DFT results

Se on Si's site near the interface of pseudomorphic Si0.75Ge0.25 on Si(001), Δz = 2.0 Å into Si from interface 1, site with coordination 4 (all Si); HISS (remark: one site in one model; the same calculation in HSE06 missed its lab check); transition level above valence band of Si0.75Ge0.25 (+2/+1) 0.50 eV; transition level above valence band of Si0.75Ge0.25 (+1/0) 0.91 eV
SiO₂/Si₀.₇₅Ge₀.₂₅(110) strained to Si, Si dangling bond (backed by three Si, a centre of the Pb family) with added O near the interface, within Si₀.₇₅Ge₀.₂₅, 0.8 Å from interface no. 2; TASK (remark: one site in one model; one charge is only metastable; a lower structure may be missing; the passivant also bonds to other atoms; the defect moves or rebonds away from this site; a nearby site is lower; a lower state of another sort isn't counted; the same calculation in HSE06 missed its lab check); transition level above valence band of Si0.75Ge0.25 (0/-1) 1.18 eV